r²SCAN-D4//ωB97X-D3(BJ) gives the gas-phase dissociative ionization e⁻ + Ta(vinyl)Cl4 → Ta(vinyl)Cl3⁺ + Cl + 2 e⁻ (remark: not checked against measurements) a thermochemical threshold energy at 0 K of 10.55 eV. RPBE//rev-vdW-DF2 predicts that decomposition of adsorbed CCCC to adsorbed CCC and adsorbed atomic carbon on Si-terminated CoSi2(111) (remark: not checked against measurements; the surface itself rearranges) has a reaction energy (each species adsorbed separately) of 1.42 eV. PBEsol gives wurtzite Al0.75Sc0.25N with Y on 16.7% of the cation sites ((0001) film at +2% biaxial strain, one quasi-random Al28Sc12Y8N48 cell) (remark: not checked against measurements) a longitudinal sound speed along c at open circuit of 7.63 km/s. scalar-relativistic r²SCAN predicts that the Cr–Mo pair (neutral atoms, isolated) (lowest state found, classical two-body scattering using the repulsive portion of V(R), COM collision energy) (remark: not checked against measurements) has a momentum-transfer cross section (at 100 eV) of 3.50 Å², a momentum-transfer cross section (at 300 eV) of 2.31 Å², a momentum-transfer cross section (at 1000 eV) of 1.34 Å² and a momentum-transfer cross section (at 3000 eV) of 0.692 Å². ωB97X-D3(BJ) predicts that gaseous Pt(cod) (name: (1,5-cyclooctadiene)platinum) has a shortest Pt-C distance (center to ligand) of 2.035 Å and a longest Pt-C distance (center to ligand) of 4.409 Å. rev-vdW-DF2 gives the surface reaction CH3OH_ads → CH3_ads + OH_ads over W(110) (remark: this method missed its lab check; a structure isn't fully relaxed) an activation barrier from the adsorbed reactant of 1.04 eV and an energy of the transition state relative to the gas-phase reactant of 0.14 eV. rev-vdW-DF2 predicts that SiH4 on Br/Mo(110) at an Br precoverage of 6.2 atoms/nm² (periodic surface cell of 1.12 square nanometres) (remark: an adsorbed state may be short-lived; it may split as it lands) has a shortest bond from adsorbate Si to surface Mo of 2.48 Å, a shortest bond from adsorbate H to surface Mo of 1.81 Å and a longest Si-H bond length within the adsorbate of 1.77 Å. r²SCAN gives a Zn atom (bonded to 4 O; to 5 O without the defect; 2.63 Å from the defect) at an O vacancy (charge 0; the missing O was bonded to 2 Ga and 2 Zn; nearest metals Ga at 1.5 Å, Ga at 1.7 Å, Zn at 2.5 Å, Zn at 2.6 Å and Ga at 3.3 Å) in amorphous oxide of Ga and Zn in the atomic ratio 5:1 (remark: not checked against measurements; a learned potential made the glass; with the core hole its sign may differ) an initial-state Zn 1s binding-energy shift (relative to its element's mean in the defect-free film) of 0.17 eV and an initial-state Zn 1s binding-energy shift (relative to the same atom without the defect) of 0.17 eV.